an O vacancy near the interface of amorphous La2O3 on amorphous SiO2, 0.1 Å into the amorphous SiO2 from interface 2, at a site bonded to 2 La + 1 Si by hybrid DFT (HSE06) (remark: one site in one model; a nearby site is lower; a lower state of another sort isn't counted; includes a wider rearrangement of the stack; not converged with the cell's size; this method missed its lab check) → trap energy E$_{T}$ − E$_{V}$ for the +2/0 transition, with respect to the a-La$_{2}$O$_{3}$ valence band 3.15 eV, E$_{C}$ − E$_{t}$ (+2/0, a-La$_{2}$O$_{3}$) 1.57 eV, trap energy E$_{T}$ − E$_{V}$ for the +2/0 transition, with respect to the a-SiO$_{2}$ valence band 5.32 eV, E$_{C}$ − E$_{t}$ (+2/0, a-SiO$_{2}$) 2.15 eV